DD-RSH-CAM run on 2H-MoSe2 (P63/mmc), Pb on Mo's site (remark: this charge state isn't settled) finished: nearest-neighbour Pb–Se distance, charge state +1 = 2.72 Å, off-center distance of the Pb dopant, charge state +1 = 0.07 Å, nearest-neighbour Pb–Se distance, charge state 0 = 2.71 Å, off-center distance of the Pb dopant, charge state 0 = 0.07 Å, nearest-neighbour Pb–Se distance, charge state -1 = 2.69 Å, off-center distance of the Pb dopant, charge state -1 = 0.14 Å